We ran rev-vdW-DF2 on atomic Cl on the Si-terminated C54-TiSi2(111) surface (axes a < b < c, 1.5 Cl atoms/nm², most stable site) (remark: the clean surface is partly reconstructed) and found that its maximum host-atom displacement is 0.12 angstrom and its strain energy in the host matrix is 0.09 eV.

When the reaction Hf(MeCp)2Me(OMe) → C14H19HfO* + H* (by C-H scission; Hf(MeCp)2Me(OMe) = methoxo(methyl)bis(methylcyclopentadienyl)hafnium) at a full inhibitor layer of pyridine (bound by pyridine → pyridine*; 2.5 per nm²), less one molecule per cell, on clean (0001) surface of ruthenium (surface cell area 1.57 nm²) is calculated with optB88-vdW//r2SCAN+rVV10 (remark: not checked against measurements; an unconfirmed saddle), the ΔE‡ relative to the separated reactants is -0.97 eV, the energy barrier with respect to the adsorbed state is 0.26 eV and the E$_{TS}$(inhibited) − E$_{TS}$(uninhibited), each at its best site is 0.61 eV.